Simulation summary

CuSn4 [Ccce] was studied in PBE+SOC, where its density of states within about 0.2 eV of the Fermi energy equals 0.429 states/eV per atom.

Within PBE+D3(BJ), Bi2Sr2CaCu2O8 [I4/mmm] (remark: doubtful) is found to have a density of states within about 0.4 eV of the Fermi energy of 0.165 states/eV per atom.

Ga5AlP3As3 [Pmm2, #25] ([001] axis strained uniaxially by +2%) was studied in GGA-PBEsol, where its lattice parameter a equals 3.904 Å, its cell parameter along the b axis equals 3.904 Å, its unit-cell parameter c equals 16.97 Å, its density equals 4.452 g/cm^3, its mean nearest-neighbour (NN) spacing equals 2.405 Å and its smallest first-neighbour distance of gallium equals 2.378 Å.

Within PET-MAD-S 1.6+D3(BJ) (machine-learned potential), InAlO3 [R3c, #161] (biaxially strained by +3% in the (11-20) plane) is found to have a strain energy of 18.79 meV atom⁻¹ and an average of the two in-plane principal stresses (tension taken as positive) of 9.472 GPa.